{"formula": "low-density amorphous InGaZnO₄ (5.24 g/cm³)", "case": "O atom (neighbours Ga at 1.82 Å (which has 3 O), Zn at 1.92 Å (4 O), In at 2.24 Å (6 O); 1.96 Å from the defect) at an O vacancy (charge +1; the missing O was bonded to 1 Ga and 2 Zn; nearest metals Ga at 1.5 Å, Zn at 1.8 Å, Zn at 2.1 Å, Zn at 3.4 Å and Ga at 3.6 Å)", "xc": "HSE06 on r²SCAN geometries", "remark": "not checked against measurements; a learned potential made the glass; this form is never the stable one in HSE06", "¹⁷O a_iso [MHz]": -48.8, "¹⁷O hyperfine tensor eigenvalue closest to zero [MHz]": -35.6, "intermediate-magnitude principal value of the ¹⁷O hyperfine tensor [MHz]": -36.2, "¹⁷O hyperfine coupling A_zz (largest-magnitude principal value) [MHz]": -74.7}